Computed values

compound, space group, system, functional, H adsorption energy (RPBE) [eV], RPBE adsorption energy of OH [eV], RPBE adsorption energy of H relative to that of OH [eV]
NpFe4Al8, I4/mmm, (110) surface, RPBE, -0.06, -0.73, 0.67